Ca₂Cu₁₅Ga₂ (R3̄m)
functional: r²SCAN
average atomic basin volume of calcium from Bader analysis: 12.9 Å^3
average atomic basin volume of copper from Bader analysis: 13.8 Å^3
average atomic basin volume of gallium from Bader analysis: 14.8 Å^3

Ti₂FeAl₂ (I4₁/amd)
functional: r²SCAN
average atomic basin volume of titanium from Bader analysis: 11.7 Å^3
average atomic basin volume of iron from Bader analysis: 24.5 Å^3
average atomic basin volume of aluminum from Bader analysis: 15.2 Å^3

CsBC3ClF9 (P213)
functional: r²SCAN
average atomic basin volume of cesium from Bader analysis: 36.6 Å^3
average atomic basin volume of boron from Bader analysis: 2.2 Å^3
average atomic basin volume of carbon from Bader analysis: 4.8 Å^3
average atomic basin volume of chlorine from Bader analysis: 31.4 Å^3
average atomic basin volume of fluorine from Bader analysis: 15.3 Å^3

La₂MgZr (P4/mmm)
functional: r²SCAN
average atomic basin volume of lanthanum from Bader analysis: 30.6 Å^3
average atomic basin volume of magnesium from Bader analysis: 27.3 Å^3
average atomic basin volume of zirconium from Bader analysis: 31.3 Å^3

Hf₄Fe₇Ge₆ (Im3̄m)
functional: r²SCAN
average atomic basin volume of hafnium from Bader analysis: 13.5 Å^3
average atomic basin volume of iron from Bader analysis: 12.9 Å^3
average atomic basin volume of germanium from Bader analysis: 17.5 Å^3

Sr2CoWO6 (P-1)
functional: r²SCAN+U
average atomic basin volume of strontium from Bader analysis: 15.8 Å^3
average atomic basin volume of cobalt from Bader analysis: 8.8 Å^3
average atomic basin volume of tungsten from Bader analysis: 8.3 Å^3
average atomic basin volume of oxygen from Bader analysis: 12.7 Å^3

PuBr₃F (P1)
functional: r²SCAN+rVV10
average atomic basin volume of plutonium from Bader analysis: 19.1 Å^3
average atomic basin volume of bromine from Bader analysis: 37.7 Å^3
average atomic basin volume of fluorine from Bader analysis: 17.3 Å^3

Pd₄Cu₄Ag (P1̄)
functional: r²SCAN
average atomic basin volume of palladium from Bader analysis: 15.6 Å^3
average atomic basin volume of copper from Bader analysis: 11.6 Å^3
average atomic basin volume of silver from Bader analysis: 15.0 Å^3

FrPaZrTe₅ (Pmma)
functional: r²SCAN+rVV10
average atomic basin volume of francium from Bader analysis: 41.5 Å^3
average atomic basin volume of protactinium from Bader analysis: 22.1 Å^3
average atomic basin volume of zirconium from Bader analysis: 15.1 Å^3
average atomic basin volume of tellurium from Bader analysis: 40.5 Å^3

full-Heusler Fe₂MnSi
functional: r²SCAN
average atomic basin volume of iron from Bader analysis: 11.0 Å^3
average atomic basin volume of manganese from Bader analysis: 9.5 Å^3
average atomic basin volume of silicon from Bader analysis: 11.7 Å^3

CuZnNiF6 (P42nm)
functional: r²SCAN+U
average atomic basin volume of copper from Bader analysis: 8.8 Å^3
average atomic basin volume of zinc from Bader analysis: 8.6 Å^3
average atomic basin volume of nickel from Bader analysis: 8.8 Å^3
average atomic basin volume of fluorine from Bader analysis: 12.5 Å^3

ScZn2Ga (P4/mmm)
functional: r²SCAN
average atomic basin volume of scandium from Bader analysis: 11.2 Å^3
average atomic basin volume of zinc from Bader analysis: 17.3 Å^3
average atomic basin volume of gallium from Bader analysis: 19.9 Å^3

Ra₃Ga₂Ge₄O₁₄ (P321)
functional: r²SCAN
average atomic basin volume of radium from Bader analysis: 27.0 Å^3
average atomic basin volume of gallium from Bader analysis: 8.9 Å^3
average atomic basin volume of germanium from Bader analysis: 7.3 Å^3
average atomic basin volume of oxygen from Bader analysis: 14.7 Å^3

Ni₂RhAu (P4/mmm)
functional: r²SCAN
average atomic basin volume of nickel from Bader analysis: 10.7 Å^3
average atomic basin volume of rhodium from Bader analysis: 14.7 Å^3
average atomic basin volume of gold from Bader analysis: 16.9 Å^3

Y₂CrTiO₆ (P2₁/c)
functional: r²SCAN+U
average atomic basin volume of yttrium from Bader analysis: 12.0 Å^3
average atomic basin volume of chromium from Bader analysis: 7.5 Å^3
average atomic basin volume of titanium from Bader analysis: 7.8 Å^3
average atomic basin volume of oxygen from Bader analysis: 12.2 Å^3

SrPdAl₂ (Cmcm)
functional: r²SCAN
average atomic basin volume of strontium from Bader analysis: 20.6 Å^3
average atomic basin volume of palladium from Bader analysis: 34.2 Å^3
average atomic basin volume of aluminum from Bader analysis: 17.6 Å^3

BaAgGa (C2/m)
functional: r²SCAN
average atomic basin volume of barium from Bader analysis: 29.1 Å^3
average atomic basin volume of silver from Bader analysis: 29.0 Å^3
average atomic basin volume of gallium from Bader analysis: 25.4 Å^3

Ca₄InGe₃ (Pmm2)
functional: r²SCAN
average atomic basin volume of calcium from Bader analysis: 15.6 Å^3
average atomic basin volume of indium from Bader analysis: 39.1 Å^3
average atomic basin volume of germanium from Bader analysis: 36.3 Å^3

Sc₅TiCu₄ (P4/mmm)
functional: r²SCAN
average atomic basin volume of scandium from Bader analysis: 12.3 Å^3
average atomic basin volume of titanium from Bader analysis: 26.4 Å^3
average atomic basin volume of copper from Bader analysis: 22.7 Å^3

TlCuCoCl₅ (P1)
functional: r²SCAN+U+rVV10
average atomic basin volume of thallium from Bader analysis: 30.2 Å^3
average atomic basin volume of copper from Bader analysis: 11.2 Å^3
average atomic basin volume of cobalt from Bader analysis: 12.7 Å^3
average atomic basin volume of chlorine from Bader analysis: 28.3 Å^3

V₆Mo₅Mn (Immm)
functional: r²SCAN
average atomic basin volume of vanadium from Bader analysis: 10.9 Å^3
average atomic basin volume of molybdenum from Bader analysis: 17.9 Å^3
average atomic basin volume of manganese from Bader analysis: 14.6 Å^3

Y₂AtBr₂ (C2/m)
functional: r²SCAN+rVV10
average atomic basin volume of yttrium from Bader analysis: 23.8 Å^3
average atomic basin volume of astatine from Bader analysis: 45.6 Å^3
average atomic basin volume of bromine from Bader analysis: 34.5 Å^3

MnNi₁₅Ge₄ (P4/mmm)
functional: r²SCAN
average atomic basin volume of manganese from Bader analysis: 10.0 Å^3
average atomic basin volume of nickel from Bader analysis: 10.8 Å^3
average atomic basin volume of germanium from Bader analysis: 12.4 Å^3

Cu₃Zn₂ (C2/m)
functional: r²SCAN
average atomic basin volume of copper from Bader analysis: 12.3 Å^3
average atomic basin volume of zinc from Bader analysis: 12.1 Å^3

BaPb₂BrF₅ (P4/nmm)
functional: r²SCAN
average atomic basin volume of barium from Bader analysis: 22.8 Å^3
average atomic basin volume of lead from Bader analysis: 22.4 Å^3
average atomic basin volume of bromine from Bader analysis: 37.1 Å^3
average atomic basin volume of fluorine from Bader analysis: 13.6 Å^3

Hf₄BSe₅ (C2/m)
functional: r²SCAN
average atomic basin volume of hafnium from Bader analysis: 13.3 Å^3
average atomic basin volume of boron from Bader analysis: 18.2 Å^3
average atomic basin volume of selenium from Bader analysis: 28.6 Å^3

ordered K₁.₅Li₀.₅MoO₄ (P3̄m1)
functional: r²SCAN
average atomic basin volume of potassium from Bader analysis: 18.7 Å^3
average atomic basin volume of lithium from Bader analysis: 3.5 Å^3
average atomic basin volume of molybdenum from Bader analysis: 10.9 Å^3
average atomic basin volume of oxygen from Bader analysis: 17.6 Å^3

Sr₅Pu₅O₁₈ (P1̄)
functional: r²SCAN+U
average atomic basin volume of strontium from Bader analysis: 16.5 Å^3
average atomic basin volume of plutonium from Bader analysis: 14.9 Å^3
average atomic basin volume of oxygen from Bader analysis: 14.7 Å^3

DyCo₄B (P6/mmm)
functional: r²SCAN
average atomic basin volume of dysprosium from Bader analysis: 14.9 Å^3
average atomic basin volume of cobalt from Bader analysis: 12.5 Å^3
average atomic basin volume of boron from Bader analysis: 8.2 Å^3

Y₂PtAgGa₄ (Amm2)
functional: r²SCAN
average atomic basin volume of yttrium from Bader analysis: 15.5 Å^3
average atomic basin volume of platinum from Bader analysis: 25.0 Å^3
average atomic basin volume of silver from Bader analysis: 21.4 Å^3
average atomic basin volume of gallium from Bader analysis: 17.9 Å^3

CsBa2Cr2H11 (I4/mmm)
functional: r²SCAN
average atomic basin volume of cesium from Bader analysis: 40.1 Å^3
average atomic basin volume of barium from Bader analysis: 26.7 Å^3
average atomic basin volume of chromium from Bader analysis: 11.7 Å^3
average atomic basin volume of hydrogen from Bader analysis: 11.7 Å^3

Ni7Pd (P-6m2)
functional: r²SCAN
average atomic basin volume of nickel from Bader analysis: 10.8 Å^3
average atomic basin volume of palladium from Bader analysis: 14.2 Å^3